Calculations on orthorhombic Al2O8PTa (Cmmm) with DFT (LDA) (remark: doubtful: it includes the strain energy of another functional's geometry) yield an E_f of -3.00 eV per atom.
Calculations on triclinic Ag2BaS3SeSn (P1) with DFT-PBEsol yield an E_f of -0.77 eV per atom.
Calculations on orthorhombic Mg2O3Zn (Immm) with DFT-r2SCAN yield an E_f of -2.50 eV per atom.
With r²SCAN+SOC, we obtain for monoclinic Hf2N4RuTi (P2/m) an E_f of -1.29 eV per atom.
Calculations on hexagonal AuInZr (P63mc) with PET-OMat-S (machine-learned potential) yield an E_f of -0.45 eV per atom.
Calculations on Ta4TiCN4 (P3m1) with DFT-HSE06 (remark: doubtful: it includes the strain energy of another functional's geometry) yield an E_f of -1.15 eV per atom.
Calculations on tetragonal GaTaV2 (P4/mmm) with MS-PBEl yield an E_f of -0.19 eV per atom.
Calculations on hexagonal InO3PSr3 (P63/mmc) with SevenNet-0 (machine-learned potential) yield an E_f of -1.68 eV per atom.
Calculations on orthorhombic Ge2Pt (Pnnm) with PET-OMat-S (machine-learned potential) yield an E_f of -0.35 eV per atom.
With r²SCAN+rVV10, we obtain for monoclinic PdS3Si (C2/m) an E_f of -0.69 eV per atom.
Calculations on orthorhombic Li2PRbS2Se2 (Fmm2) with PET-OMat-S (machine-learned potential) yield an E_f of -0.89 eV per atom.
Calculations on cubic CdF6He2Ti (Fm-3m) with DFT-r2SCAN yield an E_f of -2.59 eV per atom.
With MS-B86bl, we obtain for cubic AlNbO6Pb2 (Fm-3m) an E_f of -2.01 eV per atom.
Calculations on triclinic S3Sb4SeTe4 (P1) with PET-OMAD-S+D3(BJ) (machine-learned potential) yield an E_f of -0.18 eV per atom.
With DFT-r2SCAN, we obtain for LiOsF6 (P312) (remark: doubtful: two programs disagree under PBEsol) an E_f of -2.36 eV per atom.
With MACE-MPA-0 (machine-learned potential), we obtain for Zn7Se6Te (R3m) an E_f of -0.68 eV per atom.
With DFT (LDA), we obtain for WMoRu4Rh2 (Amm2) (remark: doubtful: it includes the strain energy of another functional's geometry) an E_f of -0.17 eV per atom.
With SevenNet-0 (machine-learned potential), we obtain for KSrHf2O6 (P4/mmm) an E_f of -2.98 eV per atom.
With DFT (LDA), we obtain for monoclinic BiInS3 (C2/m) an E_f of -0.61 eV per atom.
Calculations on In4Se5S (Cm) with HSE06+D3(BJ) yield an E_f of -0.65 eV per atom.
Calculations on orthorhombic H2IRbS (Pmma) with DFT-PBEsol yield an E_f of -0.76 eV per atom.
Calculations on Ag2HgPbS2TeSe (P1) with MACE-MPA-0 (machine-learned potential) yield an E_f of -0.12 eV per atom.
Calculations on SrGa2S2Se2 (Cccm) with rev-vdW-DF2 (remark: doubtful: it includes the strain energy of another functional's geometry) yield an E_f of -1.14 eV per atom.
With AM05, we obtain for rhombohedral As4Ga7P2Sb (R3m) (remark: doubtful: it includes the strain energy of another functional's geometry) an E_f of -0.29 eV per atom.